DFT results

PBEsol gives Ni4GeSi3 [P2_1, No. 4] (-3% (001) biaxial strain) a longest Si bond length in the first coordination shell of 2.748 angstrom and an out-of-plane strain normal to (001) of 4.718 %.

PBE predicts that sinoite (Si2N2O) (+0.5% (001) biaxial strain) has a longest Si bond length in the first coordination shell of 1.747 angstrom and an out-of-plane strain normal to (001) of -0.147 %.

PBE gives MoGeSi [Cmmm] (-1.2% uniaxial strain along [001]) a longest Si bond length in the first coordination shell of 2.748 angstrom and an average strain perpendicular to the loading direction of 0.177 %.

PBEsol predicts that GeSi3O8 [Cmmm, No. 65] (+3% (001) biaxial strain) has a longest Si bond length in the first coordination shell of 1.927 angstrom and an out-of-plane strain normal to (001) of -1.453 %.